| compound | space group | system | functional | remark | result |
|---|---|---|---|---|---|
| SrMgZnSi2 | I-4m2, #119 | with the lattice vectors of SrAgZnSi2 | WC | - | DOS near E_F (about ±0.2 eV) 0.244 states/eV per atom |
| Ir3CuAl4 | P4/mmm, #123 | - | LAK | - | DOS near E_F (about ±0.2 eV) 0.193 states/eV per atom |
| Cu3AsSe4 | P-43m, #215 | at 1 gigapascals | vdW-DF3-opt2 | - | DOS near E_F (about ±0.2 eV) 0.434 states/eV per atom |
| MoCo | P4/mmm, #123 | biaxially strained by -2% in the (001) plane | DFT-HSE06 | - | DOS near E_F (about ±0.2 eV) 0.383 states/eV per atom; Fermi-surface average of v_F 8.863 10⁵ m/s; strain energy 19.78 meV atom⁻¹; average in-plane normal stress (+ tensile, − compressive) -13.06 GPa |
| NbRh2Zn | I4/mmm, #139 | - | DFT-PBEsol | - | DOS near E_F (about ±0.2 eV) 0.380 states/eV per atom; Fermi-surface average of v_F 5.686 10⁵ m/s; G_VRH 82.51 GPa; Hill-averaged Young's modulus 221.3 GPa; C11 289.4 GPa; C12 188.2 GPa |
| CrB-type YSi | - | - | DFT-PBEsol | - | DOS near E_F (about ±0.2 eV) 0.532 states/eV per atom; Fermi-surface average of v_F 4.327 10⁵ m/s; G_VRH 68.10 GPa; Hill-averaged Young's modulus 165.1 GPa; polycrystalline Poisson's ratio ν (Hill average) 0.212; longitudinal sound speed in the polycrystalline material 6.359 km/s |
| Ca2PtGaO6 | R-3, #148 | at 12 gigapascals | DFT-r2SCAN | - | DOS near E_F (about ±0.2 eV) 0.492 states/eV per atom |
| RuPt2 | I4/mmm, #139 | - | DFT-r2SCAN | - | DOS near E_F (about ±0.2 eV) 1.319 states/eV per atom; Fermi-surface average of v_F 4.175 10⁵ m/s; orientationally averaged unscreened plasma frequency 7.464 eV; Drude plasma frequency for light polarized in the basal plane 7.927 eV; intraband plasma energy for polarisation parallel to the c axis 6.439 eV; orientation-averaged ρλ product 4.728 10⁻¹⁶ Ω m² |
| TaNb2Mo5 | I4/mmm, #139 | - | DFT-r2SCAN | - | DOS near E_F (about ±0.2 eV) 0.513 states/eV per atom |
| ScZr4Cu | P4/mmm, #123 | - | vdW-DF2 | - | DOS near E_F (about ±0.2 eV) 1.256 states/eV per atom |
| ZrNiAuAl | P-6m2, #187 | - | HSEsol | - | DOS near E_F (about ±0.2 eV) 0.401 states/eV per atom |
| Nb2Ni | I4/mcm, #140 | biaxially strained by +1.6% in the (100) plane | LAK | - | DOS near E_F (about ±0.2 eV) 1.037 states/eV per atom |
| CsLiO2Cl | Cm, #8 | - | DFT-r2SCAN | - | DOS near E_F (about ±0.2 eV) 0.865 states/eV per atom |
| HfZr2 | P-6m2, #187 | - | AM05 | - | DOS near E_F (about ±0.2 eV) 1.031 states/eV per atom; Fermi-surface average of v_F 3.193 10⁵ m/s; orientationally averaged unscreened plasma frequency 4.160 eV; Drude plasma frequency for light polarized in the basal plane 4.261 eV; intraband plasma energy for polarisation parallel to the c axis 3.952 eV; orientation-averaged ρλ product 12.18 10⁻¹⁶ Ω m² |
| TaWNb2P4 | Fmm2, #42 | with the lattice vectors of TaWMo2P4 | DFT-PBEsol | - | DOS near E_F (about ±0.2 eV) 0.289 states/eV per atom |
| AuAl6Si2 | P-62m, #189 | - | MS-B86bl | doubtful | DOS near E_F (about ±0.2 eV) 0.335 states/eV per atom |